Simulation summary

AlAs (Pa-3) by HSE06 => theoretical minimum direct band gap 1.018 eV; vs measured: AlAs (F-43m): smallest direct gap = 3.1 eV (0 K, at zone centre)